DFT-LDA predicts that Ba$_{2}$Sr$_{2}$Li$_{3}$AgAs$_{4}$ [Imm2] (remark: doubtful: it includes the strain energy of another functional's geometry) has a mixing enthalpy with respect to Imm2 Ba$_{4}$Li$_{3}$AgAs$_{4}$ and Imm2 Sr$_{4}$Li$_{3}$AgAs$_{4}$ of 9.583 meV/atom.